Computed values

Q: What does r²SCAN+rVV10 give for magnesium-site rhenium (Re_Mg) in CdMg3Te4 in P-43m (chemically ordered alloy) (remark: the spin is unsure; this charge state isn't settled)?
A: The local moment on the Re atom (charge +3, in its PAW sphere) is 1.45 μB and the local moment on the Re atom (charge -1, in its PAW sphere) is 2.94 μB.